Computed values

Q: What does r2SCAN+rVV10 give for Rb2Se (Pnma)?
A: The net spin moment is 0.00 μB per atom.

Q: What does DFT-PBE give for picotpaulite (TlFe2S3)?
A: The net spin moment is 0.00 μB per atom.

Task: estimate the DFT-PBE result for CsTbSe2 (P63/mmc) (remark: 4f moments left out).
Answer: net spin moment 0.00 μB per atom

Q: What does DFT-PBE give for L21 TmAg2In (remark: 4f moments left out)?
A: The net spin moment is 0.00 μB per atom.

Task: estimate the DFT-r2SCAN result for HoThAsS (P4/mmm) (remark: 4f moments left out).
Answer: net spin moment 0.00 μB per atom

Task: estimate the vdW-DF3-opt2 result for K2NaAlP2 (Ibam).
Answer: net spin moment 0.00 μB per atom

Q: What does r2SCAN+rVV10 give for V2O5 (Cmcm)?
A: The net spin moment is 0.00 μB per atom.

Q: What does DFT-PBE give for MgAs2O6 (P42/mnm)?
A: The net spin moment is 0.00 μB per atom.

Q: What does DFT-r2SCAN give for ZrVP (Pnma)?
A: The net spin moment is 0.00 μB per atom.

Task: estimate the DFT-r2SCAN result for Cs2HgRhF6 (Fm-3m).
Answer: net spin moment 0.00 μB per atom

Task: estimate the DFT-r2SCAN result for Sc2Al (P-62m) (remark: the magnetic order is undecided).
Answer: net spin moment 0.35 μB per atom

Q: What does DFT-r2SCAN give for GaSbO4 (I41md)?
A: The net spin moment is 0.00 μB per atom.

Q: What does DFT-r2SCAN give for MnFe2Sn2O7(OH)3 (Pmn21)?
A: The net spin moment is 0.00 μB per atom.

Q: What does r2SCAN+rVV10 give for Tl2MgS2 (P-3m1)?
A: The net spin moment is 0.00 μB per atom.

Task: estimate the r2SCAN+U result for CoNbCl6 (R-3) (remark: the magnetic order is undecided).
Answer: net spin moment 0.00 μB per atom

Q: What does DFT-r2SCAN give for EuPtCd2 (Cmcm)?
A: The net spin moment is 0.00 μB per atom.